First-principles data

According to PBEsol on HSE06 geometries, the S_Ge-Bi_Ge associate in diamond-cubic Ge (at the measured lattice, charge 0, spin 1/2, about Cs symmetry, nucleus: S with 3 Ge at 2.31 to 2.67 Å, part of the defect, 2.67 Å from the atom with the most spin) (remark: this charge is never the stable one; sensitive to the k-mesh; the isotropic part lacks core polarization) has a ³³S Fermi contact hyperfine coupling of 61.5 MHz and an anisotropic ³³S hyperfine parameter b (A∥ = a + 2b) of 9.12 MHz. At the DD-PBE0 on HSE06 geometries level, the S_N-Mn_Ga associate in wurtzite GaN (space group P63mc, hexagonal) (charge 0, spin 5/2, about Cs symmetry, nucleus: S with 3 Ga at 2.23 to 2.25 Å and 1 Mn at 2.33 Å, part of the defect, 2.33 Å from the atom with the most spin) (remark: the isotropic part lacks core polarization) shows a ³³S Fermi contact hyperfine coupling of 6.15 MHz and an anisotropic ³³S hyperfine parameter b (A∥ = a + 2b) of 0.74 MHz. According to HSE, the S_O-Na_Zn associate in wurtzite ZnO (space group P63mc, hexagonal) (charge 0, spin 1/2, about C3v symmetry, nucleus: S with 3 Zn at 2.28 Å and 1 Na at 2.60 Å, part of the defect and with the most spin) (remark: this charge is never the stable one; the isotropic part lacks core polarization) has a ³³S Fermi contact hyperfine coupling of 12.9 MHz and an anisotropic ³³S hyperfine parameter b (A∥ = a + 2b) of 65.7 MHz. According to HSE, Ga on Si's site next to S on O's site in α-quartz SiO2 (space group P3221) (charge 0, spin 1/2, about C1 symmetry, nucleus: S with 1 Si at 2.12 Å and 1 Ga at 2.34 Å, part of the defect and with the most spin) (remark: the isotropic part lacks core polarization) has a ³³S Fermi contact hyperfine coupling of 20.0 MHz and an anisotropic ³³S hyperfine parameter b (A∥ = a + 2b) of 82.9 MHz. According to HSE, the Sc_Al-S_N associate in wurtzite AlN (space group P63mc, hexagonal) (charge 0, spin 1/2, about Cs symmetry, nucleus: S with 3 Al at 2.19 Å and 1 Sc at 2.39 Å, part of the defect, 2.39 Å from the atom with the most spin) (remark: the isotropic part lacks core polarization) has a ³³S Fermi contact hyperfine coupling of -12.0 MHz and an anisotropic ³³S hyperfine parameter b (A∥ = a + 2b) of -0.48 MHz. At the DD-PBE0 on HSE06 geometries level, S on O's site next to Ta on Hf's site in monoclinic HfO2 (space group P21/c) (charge 0, spin 1/2, on the O site with 3 Hf at a mean 2.08 Å, about C1 symmetry, nucleus: S with 1 Ta at 2.32 Å, 2 Hf at 2.38 to 2.53 Å and 1 O at 2.66 Å, part of the defect, 2.32 Å from the atom with the most spin) (remark: the isotropic part lacks core polarization) shows a ³³S Fermi contact hyperfine coupling of -7.52 MHz and an anisotropic ³³S hyperfine parameter b (A∥ = a + 2b) of 1.25 MHz. According to r2SCAN on HSE06 geometries, the Vac_Si-S_C associate in 4H-SiC (4H polytype, charge 0, spin 1, on the hexagonal site of C and the hexagonal site of Si, about Cs symmetry, nucleus: S with 3 Si at 2.16 to 2.17 Å, part of the defect, 3.04 Å from the atom with the most spin) (remark: the isotropic part lacks core polarization) has a ³³S Fermi contact hyperfine coupling of -5.27 MHz and an anisotropic ³³S hyperfine parameter b (A∥ = a + 2b) of 0.23 MHz. According to DD-PBE0 on HSE06 geometries, the S_As-Ga_As associate in ZB GaAs (charge 0, spin 1/2, about C1 symmetry, nucleus: S with 4 Ga at 2.43 to 2.52 Å, part of the defect, 4.06 Å from the atom with the most spin) (remark: sensitive to the k-mesh; the isotropic part lacks core polarization) has a ³³S Fermi contact hyperfine coupling of -1.12 MHz and an anisotropic ³³S hyperfine parameter b (A∥ = a + 2b) of 0.23 MHz. At the PBEsol on HSE06 geometries level, the S_O-In_Ga associate in β-Ga2O3 (space group C2/m, monoclinic) (charge +1, spin 1/2, on the O site with 3 Ga at a mean 1.91 Å and the Ga site with 6 O at a mean 2.00 Å, about C1 symmetry, nucleus: S with 2 Ga at 2.23 to 2.34 Å, 1 O at 2.39 Å and 1 In at 2.53 Å, part of the defect and with the most spin) (remark: this charge is never the stable one; the isotropic part lacks core polarization) shows a ³³S Fermi contact hyperfine coupling of 90.9 MHz and an anisotropic ³³S hyperfine parameter b (A∥ = a + 2b) of 42.9 MHz.